DFT results

Formula  Space group  System  Method  Remark  Result
gas-phase dissociative ionization e⁻ + Si(OH)(OtBu) → Si(OtBu) + OH⁺ + 2 e⁻  -  -  PBE0-D3(BJ)//ωB97X-D3(BJ)  not checked against measurements  thermodynamic threshold energy at 0 K 18.06 eV
bare InP(110) surface  -  surface P atom (bonded to 3 In, and to F of the adsorbate; 0.4 Å below the adsorbate-free surface's top heavy atom) beside reacted XeF2 (split into Xe (with no bond to the surface), F (on P) and F (on In)), θ = 0.68 nm⁻²  HSE06 ΔSCF on r2SCAN+rVV10 geometries  its lab check passed, but had no case like this; other products may be lower  BE(P 2p3/2) relative to E$_{vac}$ of the surface prior to adsorption (single-line experimental calibration) 135.30 eV; P 2p3/2 relative binding energy (substrate line set to zero) 1.96 eV
zinc-blende GaAs  F-43m  Sr on Ga's site  r2SCAN with HSE06 band edges + a polaron self-interaction correction  spin-orbit coupling matters here, and is left out; may be too deep; this method missed its lab check  ε(0/-1) − E$_v$ 0.60 eV; E$_c$ − ε(0/-1) 0.76 eV
GaMe2Cl adsorbed on bare Cu(111)  -  coverage 1.14 per nm², reacted: split into GaC2H6 (on Cu) and Cl (on Cu), 1 Ga-Cl bond opened  r2SCAN+rVV10  this method missed its lab check; counts from the monomer, though the vapour can be largely dimers  E$_{ads}$ for reactive adsorption from the gas phase (negative if exothermic) -1.57 eV
perovskite (BaTiO$_3$)_8 containing 3 substitutional Ca at Ba positions  -  a single unstressed quasirandom supercell of Pmm2 symmetry, pseudocubic cell edges a ≤ b ≤ c  PBEsol on r2SCAN+rVV10 geometries  not checked against measurements  average titanium Born charge along a 6.84 e; mean titanium dynamical effective charge along the b axis 6.86 e; average dynamical effective charge of titanium in the c direction 5.44 e; average oxygen Born charge along a -3.16 e; mean oxygen dynamical effective charge along the b axis -3.17 e; average dynamical effective charge of oxygen in the c direction -2.74 e
fluorinated monoclinic HfO2(-111), with 18.3 F per nm²  -  surface F atom (bonded to 2 Hf; 0.4 Å below the adsorbate-free surface's top heavy atom; one of 2 alike) beside intact adsorbed SiMe3Cl, coverage 0.76 per nm²  r2SCAN ΔSCF on r2SCAN+rVV10 geometries  its lab check passed, but had no case like this; the surface is metastable, as it has a lower form; a bond of the surface opens  BE(F 1s) relative to E$_{vac}$ of the surface prior to adsorption (single-line experimental calibration) 692.16 eV
fourth transition state in the aqueous cleavage of the Si-O bond of SiF2-O in the ring SiF2O(SiH2O)2 (a cluster model of strained SiO2) by HF2⁻  -  3 further explicit waters, etchant at 1 mol/L, associative path; at this point: Si-O breaks and H transfer  ωB97M-V/SMD//B3LYP-D4  -  Si-O Wiberg bond order (bond to the leaving group) 0.16; IAO charge on the central Si atom 1.97 e; leaving O atom charge (IAO) -0.89 e
gaseous ZrF4(OMe2)⁺  -  doublet, in loosely held pieces, cation of: (dimethyl ether)tetrafluorozirconium  ωB97X-D3(BJ)  -  zero-point energy 2.338 eV
amorphous In-Ga-Zn oxide (In:Ga:Zn = 4:1:1)  -  O atom (bonded to 3 In and 1 Zn; 3.83 Å from the defect) at an O vacancy holding two H (charge +2; as one H on metal and a hydroxyl; the missing O was bonded to 2 In, 1 Ga and 1 Zn; nearest metals In at 1.6 Å, Ga at 2.4 Å, In at 2.5 Å, Zn at 2.8 Å and In at 3.7 Å)  r2SCAN  such values missed their lab check; a learned potential made the glass; the sign means little, as η is near 1  C_Q(¹⁷O) -1.64 MHz; η$_Q$ 0.94
bare Mo(110)  -  Si atom (bonded to 2 N and 2 C) of intact adsorbed SiMe2(NMe2)2, coverage 0.89 per nm²  r2SCAN ΔSCF on r2SCAN+rVV10 geometries  not checked against measurements; at best metastable, as a reacted form is lower  initial-state part of the Si 2p3/2 shift (relative to Si bonded to 2 N and 2 C in gaseous SiMe2(NMe2)2, after adding the adsorbate-free surface's work function) 2.81 eV
SiH$_2$Cl$_2$* ⟶ SiH$_2$Cl* + Cl* at the Si-terminated (011) facet of IrSi (lattice constants b < a < c)  -  -  RPBE//rev-vdW-DF2  no saddle was found on the path; further bonds break past the saddle; the top lies below the separated reactants or products  energy of the highest point on the proposed path relative to the gas-phase reactant 0.23 eV
InAs (indium monoarsenide)  -  indium-site erbium  DD-RSH-CAM  this method missed its lab check  only stable charge state 0.00 e
InGaZnO$_4$ (indium gallium zinc oxide)  P2/m, monoclinic  $\mathrm{Cr_{Ga}}$ center, ordered cations, ground-state configuration in each charge state  HSE06  the supercell may bias an open shell's anisotropy; not checked against measurements  change in formation energy per unit tensile biaxial strain in the (001) plane for charge state +1 with the Fermi level at the valence band maximum 61 meV/%; linear coefficient of E$_f$(ε) for uniaxial stress in the [100] direction, ε > 0 in tension, charge state +1, ε$_F$ at the VBM 10 meV/%
amorphous SiO$_2$ surface with an OH density of 4.1 nm⁻²  -  octylphosphonic acid adsorbed, 2.90 nm² surface unit cell  transition-state theory on rev-vdW-DF2//r2SCAN+rVV10  not checked against measurements; one patch of a glass that a learned potential made; the slab has a lower form  k$_B$ T² d ln k$_{des}$/dT for molecular desorption at 250 °C 1.61 eV; base-10 logarithm of the rate constant for desorption of the intact molecule in s⁻¹ at 150 °C 2.1; base-10 logarithm of the rate constant for desorption of the intact molecule in s⁻¹ at 250 °C 5.8; base-10 logarithm of the rate constant for desorption of the intact molecule in s⁻¹ at 350 °C 8.3; base-10 logarithm of the rate constant for desorption of the intact molecule in s⁻¹ at 450 °C 10.0
polar orthorhombic (Pca21) HfO2 with Sc on 12.5% of the cation sites and Nb on 12.5% of the cation sites  -  stress-free, one quasi-random Hf24Sc4Nb4O64 cell, single domain, axis 1 the long one and 3 along the polarization as counted from fluorite  PBEsol  not checked against measurements  stiffness matrix element C44 86 GPa; stiffness matrix element C55 86 GPa; stiffness matrix element C66 126 GPa
gas-phase dissociative electron attachment e⁻ + HNMe2 → NMe2⁻ + H  -  parent molecule: dimethylamine  ωB97M-V//ωB97X-D3(BJ)  not checked against measurements  thermodynamic threshold energy at 0 K 3.46 eV
self-trapped-hole peroxide state (q = +2) in a-In-Ga-Zn-O with In:Ga:Zn = 5:1:6  -  within a few Å of an O site at E$_V$, original bond distances 1.96/1.98/2.00 Å (Zn–O) and 2.15 Å (In–O)  HSE06 (relaxed in HSE06)  a learned potential made the glass; not checked against measurements, and a related check on crystals missed; one site in one model  E$_c$ − ε(+2/0) 1.44 eV; ε(+2/0) − E$_v$ 0.84 eV
SiC  P63mc  Ni on Si's site at the C core of the basal 30° Shockley partial, 4H polytype, Burgers vector 1/3⟨1-100⟩, line along ⟨11-20⟩, glide plane (0001), core structure: glide set, with its core atoms paired along the line, one defect per 12.3 Å of line  r2SCAN  this method missed its lab check in Si  E$_b$ to the dislocation (q = -1, E$_b$ > 0 attractive) 1.27 eV; E$_b$ to the dislocation (q = 0, E$_b$ > 0 attractive) 1.55 eV
bare TiN(100) surface  -  reaction MoF6 → MoF6* (between the inhibitors) at a full inhibitor layer of aniline (bound by aniline → C6H6N* + ½ H2; 4.5 per nm²), less one molecule per cell,, 1.78 nm² surface unit cell  optB88-vdW//r2SCAN+rVV10  not checked against measurements; the top may be a constrained point on the way into the layer  saddle-point energy relative to the isolated reactants -1.30 eV
bare Rh(111) surface  -  reaction aniline → C6H6N* + H* (by C-H scission), 0.99 nm² surface unit cell, gas-phase pressure of 10 Pa  transition-state theory on r2SCAN+rVV10  this method missed its lab check on sticking probabilities; r2SCAN+rVV10's magnetism here may be an artefact; with estimated vibrations  log10 of the first-order pre-exponential factor for reaction of the adsorbed species in s⁻¹ at 250 °C 13.9; log10(k/s⁻¹) from the adsorbed state at 250 °C 3.6
H transfer from adsorbed CH$_2$ to the Mo/Si-terminated tetragonal MoSi$_2$(110) surface to give CH* and H*  -  -  rev-vdW-DF2  not checked against measurements  ΔE$_{rxn}$ (species adsorbed separately) -0.51 eV
ionization equilibrium [Ta(O$_2$)(OH)$_4$(H$_2$O)]⁻ ⇌ H⁺ + [Ta(O$_2$)(OH)$_5$]²⁻ in water  -  ligand, in any protonation state: peroxide  r2SCAN-D4/SMD//B3LYP-D4 with 12 explicit outer waters  the same calculation in ωB97M-V/SMD missed its lab check; the method's mean absolute error on like measurements is 2.6 log units  pKa value at 25 °C 4.1
Li$_2$BaMg$_2$Si$_2$ (lithium barium magnesium silicide)  R$\bar{3}$m, rhombohedral  DFT-r2SCAN optimised crystal structure  r2SCAN + Boltzmann transport with a constant mean free path  not checked against measurements; its Fermi surface is small, so slight doping could change this greatly; it has a gap, or nearly one, in some functional, so may be no metal  transverse orbital magnetoresistance ratio averaged over three axes for field times mean free path of 100 T nm 4.8 %; transverse orbital magnetoresistance ratio averaged over three axes for field times mean free path of 1000 T nm 210 %; orbital LMR at B × MFP = 100 T nm (mean of three axes) 1.7 %; orbital LMR at B × MFP = 1000 T nm (mean of three axes) 29 %
the reaction CH2C(CH)NH2* → CH2C(C)NH2* + H* on Mo/N-terminated β-Mo2N(001)  -  -  optB88-vdW//rev-vdW-DF2  the same calculation in rev-vdW-DF2 missed its lab check; the program warned about an electronic state  activation barrier relative to the adsorbed reactant 0.38 eV